Calculated properties

According to r2SCAN+rVV10, wurtzite boron phosphide (space group P6_3mc) has a density of 2.98 g/cm³, an energy above competing phases of 14 meV/atom and a cohesive energy of 5.41 eV/atom. Experimentally, BP (F-43m) has a cohesive energy of 5.04 eV per atom (heats of formation). Experimentally, BP (diamond-like, F-43m) has a density of 2.966 g/cm³.
At the r²SCAN level, As4Se4 (tetraarsenic tetraselenide) (space group P2_1/c) shows a density of 4.36 g/cm³, an energy above competing phases of -3 meV/atom and a cohesive energy of 2.82 eV/atom. When it is measured, the density is 4.811 g/cm³ (monoclinic).